DFT results

With r²SCAN, we obtain for 1144-type RbSrFe4As4 a volume of 21.4 Å³/atom.
With r2SCAN+U, we obtain for potassium vanadium oxide (KVO2) (#122) a volume of 15.7 Å³/atom.